Computed values

formula	space group	case	method	remark	result
2H-WS2	P6_3/mmc, No. 194	H at an interstitial site paired with a Mo substitutional on W (H_{i}–Mo_{W}), 2H polytype, at the measured lattice, charge -1, Cs symmetry, local vibrational mode: the 4th highest of 4, mostly of atoms other than the defect's H, in a phonon gap	r²SCAN	its lab check passed, but had no case like this	isotope shift of the harmonic wavenumber (D in place of the defect's H) -3.3 cm-1; harmonic H/D wavenumber ratio (D in place of the defect's H) 1.014; isotope shift of the harmonic wavenumber (³⁴S in place of ³²S at an S 1.45 Å from the defect's H) -5.4 cm-1
2H-MoS2	-	H at an interstitial site paired with an O substitutional on S (H_{i}–O_{S}), 2H polytype, at the measured lattice, charge 0, Cs symmetry, local vibrational mode: the 3rd highest of 4, a bend or wag of H across its bond to O	r²SCAN	-	isotope shift of the harmonic wavenumber (D in place of the defect's H) -150.8 cm-1; harmonic H/D wavenumber ratio (D in place of the defect's H) 1.293; isotope shift of the harmonic wavenumber (¹⁸O in place of ¹⁶O at the defect's O) -6.1 cm-1
alpha-quartz GeO2	P3_121, No. 152	H at an interstitial site (H_{i}), charge +1, C1 symmetry, local vibrational mode: the highest of 3, mainly a stretch of O-H	r²SCAN	rough, as the stretch pulls hard on its neighbours	isotope shift of the harmonic wavenumber (D in place of the defect's H) -884.7 cm-1; harmonic H/D wavenumber ratio (D in place of the defect's H) 1.371; isotope shift of the harmonic wavenumber (¹⁸O in place of ¹⁶O at an O 0.99 Å from the defect's H) -11.2 cm-1
ferroelectric orthorhombic HfO2	-	Ti substitutional on Hf paired with a N substitutional on O (Ti_{Hf}–N_{O}), charge +3, at a 3-fold site of O, C1 symmetry, local vibrational mode: the only one	r²SCAN	its lab check passed, but had no case like this; the structure may be metastable in r2SCAN	isotope shift of the harmonic wavenumber (¹⁵N in place of ¹⁴N at the defect's N) -18.8 cm-1
c-BN	-	H at an interstitial site paired with a Si substitutional on B (H_{i}–Si_{B}), charge 0, C3v symmetry, local vibrational mode: the 2nd highest of 2, 2-fold degenerate	r²SCAN	-	isotope shift of the harmonic wavenumber (D in place of the defect's H) -475.8 cm-1; harmonic H/D wavenumber ratio (D in place of the defect's H) 1.348
4H-SiC	P63mc	Mg on Si's site next to Ti on Si's site, 4H polytype, charge -1, C1 symmetry, local vibrational mode: the 2nd highest of 4, mostly of atoms other than the defect's Mg, in a phonon gap	r²SCAN	its lab check passed, but had no case like this	isotope shift of the harmonic wavenumber (²⁶Mg in place of ²⁴Mg at the defect's Mg) -1.7 cm-1; isotope shift of the harmonic wavenumber (¹³C in place of ¹²C at a C 2.07 Å from the defect's Mg) -16.0 cm-1
wurtzite ZnO	P6_3mc, No. 186	Zn self-interstitial paired with a N substitutional on O (Zn_{i}–N_{O}), charge +1, C1 symmetry, local vibrational mode: the highest of 3 found about its light atoms, mainly a stretch of Zn-N	r²SCAN	its lab check passed, but had no case like this	isotope shift of the harmonic wavenumber (¹⁵N in place of ¹⁴N at the defect's N) -17.3 cm-1
anatase TiO2	I41/amd	N on O's site next to N on O's site, charge +4, C2 symmetry, local vibrational mode: the only one, mainly a stretch of N-N	r²SCAN	its lab check passed, but had no case like this	isotope shift of the harmonic wavenumber (¹⁵N in place of ¹⁴N at both of the defect's N) -79.1 cm-1
rhombohedral LaAlO3	R-3c	N on O's site next to N on O's site, charge +4, C1 symmetry, local vibrational mode: the only one, mainly a stretch of N-N	r²SCAN	its lab check passed, but had no case like this; the structure may be metastable in r2SCAN	isotope shift of the harmonic wavenumber (¹⁵N in place of ¹⁴N at both of the defect's N) -75.9 cm-1
diamond cubic Si	-	C at an interstitial site paired with Sn on a lattice site (C_{i}–Sn_{Si}), charge -1, Cs symmetry, local vibrational mode: the highest of 4 found about its light atoms	r²SCAN	the defect has a further local mode, which wasn't calculated	isotope shift of the harmonic wavenumber (¹³C in place of ¹²C at the defect's C) -33.4 cm-1
corundum (Al2O3)	-	Ge substitutional on Al paired with a C substitutional on O (Ge_{Al}–C_{O}), charge 0, C1 symmetry, local vibrational mode: the only one	r²SCAN	its lab check passed, but had no case like this	isotope shift of the harmonic wavenumber (¹³C in place of ¹²C at the defect's C) -32.5 cm-1
ZrHfO4	Pc, No. 7	O self-interstitial paired with a W substitutional on Hf (O_{i}–W_{Hf}), polar orthorhombic phase, Hf and Zr in alternate (001) planes, charge 0, at a 3-fold site of O, C1 symmetry, local vibrational mode: the 2nd highest of 2, mostly of atoms other than the defect's O	r²SCAN	its lab check passed, but had no case like this; may lie within the host's longitudinal optical band	isotope shift of the harmonic wavenumber (¹⁸O in place of ¹⁶O at the defect's O) -5.6 cm-1; isotope shift of the harmonic wavenumber (¹⁸O in place of ¹⁶O at an O 2.44 Å from the defect's O) -19.1 cm-1
ZB GaAs	-	Zn substitutional on Ga paired with a Si substitutional on Ga (Zn_{Ga}–Si_{Ga}), charge 0, Cs symmetry, local vibrational mode: the 2nd highest of 3	r²SCAN	-	isotope shift of the harmonic wavenumber (³⁰Si in place of ²⁸Si at the defect's Si) -10.1 cm-1
wurtzite GaN	-	S substitutional on N paired with a Mn substitutional on Ga (S_{N}–Mn_{Ga}), charge +1, Cs symmetry, local vibrational mode: the 2nd highest of 3, in a phonon gap	r²SCAN	its lab check passed, but had no case like this	isotope shift of the harmonic wavenumber (³⁴S in place of ³²S at the defect's S) -8.9 cm-1
zinc-blende AlAs	F-43m	O on As's site next to a vacancy of Al, charge -2, C3v symmetry, local vibrational mode: the highest of 4, 2-fold degenerate	r²SCAN	-	isotope shift of the harmonic wavenumber (¹⁸O in place of ¹⁶O at the defect's O) -19.1 cm-1
Ge-I	-	P on a lattice site paired with B on a lattice site (P_{Ge}–B_{Ge}), at the measured lattice, charge 0, C3v symmetry, local vibrational mode: the 2nd highest of 4, mainly a stretch of P-B	r²SCAN	-	isotope shift of the harmonic wavenumber (¹⁰B in place of ¹¹B at the defect's B) 21.3 cm-1
A-La2O3	-	missing La atom paired with a N substitutional on O (V_{La}–N_{O}), charge +1, at a 4-fold site of O, C1 symmetry, local vibrational mode: the highest of 3	r²SCAN	its lab check passed, but had no case like this	isotope shift of the harmonic wavenumber (¹⁵N in place of ¹⁴N at the defect's N) -19.7 cm-1
beta-Ga2O3	C2/m, No. 12	Si substitutional on Ga paired with a Mg substitutional on Ga (Si_{Ga}–Mg_{Ga}), charge 0, at a 6-fold site of Ga and a 4-fold site of Ga, C1 symmetry, local vibrational mode: the highest of 4, mainly a stretch of O-Si	r²SCAN	its lab check passed, but had no case like this	isotope shift of the harmonic wavenumber (³⁰Si in place of ²⁸Si at the defect's Si) -12.1 cm-1; isotope shift of the harmonic wavenumber (¹⁸O in place of ¹⁶O at an O 1.63 Å from the defect's Si) -24.0 cm-1
HfSiO4	I41/amd	N on O's site next to a vacancy of O, charge +3, C1 symmetry, local vibrational mode: the 2nd highest of 2, in a phonon gap	r²SCAN	its lab check passed, but had no case like this	isotope shift of the harmonic wavenumber (¹⁵N in place of ¹⁴N at the defect's N) -17.5 cm-1
wurtzite AlN	-	N self-interstitial paired with a Sc substitutional on Al (N_{i}–Sc_{Al}), charge -1, Cs symmetry, local vibrational mode: the highest of 2	r²SCAN	-	isotope shift of the harmonic wavenumber (¹⁵N in place of ¹⁴N at the defect's N) -16.5 cm-1; isotope shift of the harmonic wavenumber (¹⁵N in place of ¹⁴N at an N 1.48 Å from the defect's N) -16.5 cm-1
zinc-blende InP	F-43m, No. 216	missing P atom paired with a C substitutional on P (V_{P}–C_{P}), charge 0, C1 symmetry, local vibrational mode: the highest of 3, mainly a stretch of In-C	r²SCAN	-	isotope shift of the harmonic wavenumber (¹³C in place of ¹²C at the defect's C) -21.1 cm-1
zinc-blende GaP	F-43m	N on P's site next to interstitial H, charge -1, C2v symmetry, local vibrational mode: the 5th highest of 6	r²SCAN	the cell may be too small	isotope shift of the harmonic wavenumber (D in place of the defect's H) -7.5 cm-1; harmonic H/D wavenumber ratio (D in place of the defect's H) 1.015; isotope shift of the harmonic wavenumber (¹⁵N in place of ¹⁴N at the defect's N) -14.9 cm-1
2H-WSe2	-	H at an interstitial site paired with a Mo substitutional on W (H_{i}–Mo_{W}), 2H polytype, at the measured lattice, charge 0, C2v symmetry, local vibrational mode: the 2nd highest of 3	r²SCAN	-	isotope shift of the harmonic wavenumber (D in place of the defect's H) -324.9 cm-1; harmonic H/D wavenumber ratio (D in place of the defect's H) 1.409
cubic Sc2O3	Ia-3, No. 206	N substitutional on O paired with an Al substitutional on Sc (N_{O}–Al_{Sc}), charge +4, C1 symmetry, local vibrational mode: the highest of 6 found about its light atoms	r²SCAN	its lab check passed, but had no case like this	isotope shift of the harmonic wavenumber (¹⁵N in place of ¹⁴N at the defect's N) -25.3 cm-1